Calculated properties

Fm-3m PbSe(100) on P3m1 CuScS2(11-20) by r2SCAN+rVV10 → W_sep 0.841 J/m2, closest atomic contact across the interface 2.45 angstrom, interface dipole Δ -0.849 eV